With r2SCAN meta-GGA, we obtain for Pd4LaSi2 [P4_2/mnm] a shear modulus of 50 GPa and a Young's modulus of elasticity of 135 GPa. With DFT-LDA, we obtain for NbIrGe [Pnma] a shear modulus of 106 GPa and a Young's modulus of elasticity of 279 GPa.